First-principles data

AlKO<sub>4</sub>Si (I-4) by r²SCAN => ρ<sub>calc</sub> 2.47 g/cm^3, E<sub>compound</sub> − E<sub>competing</sub> phases 29 meV per atom, crystal binding energy relative to isolated atoms 5.92 eV/atom; vs experimental value: AlKO4Si (kaliophilite (synthetic)): density 2.641 g/cm³ (298 K)
F<sub>6</sub>HfLi<sub>2</sub> (P-31m) by r²SCAN => ρ<sub>calc</sub> 5.21 g/cm^3, E<sub>compound</sub> − E<sub>competing</sub> phases -15 meV per atom, crystal binding energy relative to isolated atoms 5.36 eV/atom
ordered Mg<sub>0.5</sub>Cd<sub>0.5</sub>Rh (Fm-3m) by PBEsol => ρ<sub>calc</sub> 9.25 g/cm^3, density of states at the Fermi level 0.64 per eV per atom
AlMoOs<sub>2</sub> (Fm-3m) by r²SCAN => ρ<sub>calc</sub> 14.62 g/cm^3, E<sub>compound</sub> − E<sub>competing</sub> phases 92 meV per atom, crystal binding energy relative to isolated atoms 6.55 eV/atom, density of states at the Fermi level 0.46 per eV per atom
NaNbS<sub>2</sub> (R3m) by r²SCAN+rVV10 => ρ<sub>calc</sub> 4.24 g/cm^3, E<sub>compound</sub> − E<sub>competing</sub> phases -77 meV per atom, crystal binding energy relative to isolated atoms 4.96 eV/atom
AgAsHg<sub>2</sub>I<sub>2</sub> (I-42d) by r²SCAN+rVV10 => ρ<sub>calc</sub> 7.14 g/cm^3, E<sub>compound</sub> − E<sub>competing</sub> phases 27 meV per atom, crystal binding energy relative to isolated atoms 1.96 eV/atom
K3Ba3AsP2 (Imm2) by r²SCAN+rVV10 => ρ<sub>calc</sub> 3.29 g/cm^3, E<sub>compound</sub> − E<sub>competing</sub> phases 38 meV per atom, crystal binding energy relative to isolated atoms 3.09 eV/atom
AcAu (Cmcm) by r²SCAN => ρ<sub>calc</sub> 11.49 g/cm^3, E<sub>compound</sub> − E<sub>competing</sub> phases -92 meV per atom, crystal binding energy relative to isolated atoms 4.37 eV/atom, density of states at the Fermi level 0.61 per eV per atom